First-principles data

According to r2SCAN ΔSCF on r2SCAN+rVV10 geometries, an I atom (in H2ISi; bonded to Si) of reacted SiH2I2 (split into H2ISi (on O) and I (on In)) on pristine bixbyite-type In2O3(111) (surface coverage 0.56 nm⁻²) (remark: not checked against measurements; other products may be lower) has a core-level I 3d5/2 binding-energy shift (relative to I bonded to Si in gaseous SiH2I2) of -0.47 eV, an initial-state part of the I 3d5/2 shift (relative to I bonded to Si in gaseous SiH2I2) of 0.84 eV and a final-state (screening) part of the I 3d5/2 shift (relative to I bonded to Si in gaseous SiH2I2) of -1.31 eV. According to PBEsol ΔSCF on r2SCAN+rVV10 geometries, an I atom (in H2ISi; bonded to Si; accepting 2 H bonds from O) of reacted SiH2I2 (split into H2ISi (on O) and I (on Ti)) on hydroxylated anatase TiO2 (001) facet with 4.7 singly coordinated OH groups per nm² (surface coverage 0.78 nm⁻²) (remark: not checked against measurements; the real surface's full reconstruction is left out; other products may be lower) has a core-level I 3d5/2 binding-energy shift (relative to I bonded to Si in gaseous SiH2I2) of -1.26 eV. According to HSE06 ΔSCF on r2SCAN+rVV10 geometries, an I atom (bonded to 2 La of the surface; accepting 2 H bonds from O) of reacted SiH2I2 (split into H2ISi (on O) and I (on La)) on hydroxylated hexagonal La2O3(0001) (10.0 OH/nm²) (surface coverage 0.83 nm⁻²) (remark: not checked against measurements; one of several forms of this termination; the surface is metastable, as it has a lower form; other products may be lower; a little less sure, as it converged slowly) has a core-level I 3d5/2 binding-energy shift (relative to I bonded to Si in gaseous SiH2I2) of -4.11 eV. According to PBEsol ΔSCF on r2SCAN+rVV10 geometries, an I atom (in HIOSb; bonded to Sb; accepting an H bond from O) of the adsorbed product of the step O-SbI2* + H2O → O-SbI(OH)* + HI (earlier: SbI3 binds at O-H and loses I as HI) on silanol-terminated SiO2 (α-cristobalite, (101) face) with 4.9 single ≡Si–OH sites per nm² (surface coverage 0.61 nm⁻²) (remark: not checked against measurements; the product may have lower forms; less sure, as electrons probably drifted into a level that the hole pulls down) has a core-level I 3d5/2 binding-energy shift (relative to I bonded to Sb in gaseous SbI3) of -0.01 eV. According to r2SCAN ΔSCF on r2SCAN+rVV10 geometries, an I atom (in I3Ti; bonded to Ti) of reacted TiI4 (split into I3Ti (on Co and Si) and I (on Co and Si)) on clean CoSi2(111) surface with Si–Co–Si trilayer termination (surface coverage 0.91 nm⁻²) (remark: not checked against measurements; other products may be lower) has a core-level I 3d5/2 binding-energy shift (relative to I bonded to Ti in gaseous titanium tetraiodide, after adding the adsorbate-free surface's work function) of -2.23 eV, an initial-state part of the I 3d5/2 shift (relative to I bonded to Ti in gaseous titanium tetraiodide, after adding the adsorbate-free surface's work function) of -0.33 eV and a final-state (screening) part of the I 3d5/2 shift (relative to I bonded to Ti in gaseous titanium tetraiodide, after adding the adsorbate-free surface's work function) of -1.90 eV. According to RPBE ΔSCF on r2SCAN+rVV10 geometries, an I atom (bonded to Hf, and to Ni and Si of the surface) of intact adsorbed HfI4 on clean NiSi(010) slab (Miller indices referred to the Pnma cell with b shortest) (surface coverage 0.89 nm⁻²) (remark: not checked against measurements; the thin slab distorts; the surface is metastable, as it has a lower form; partly dissociated, with a bond stretched by over 18%; at best metastable, as a reacted form is lower) has a core-level I 3d5/2 binding-energy shift (relative to I bonded to Hf in gaseous HfI4, after adding the adsorbate-free surface's work function) of -2.35 eV.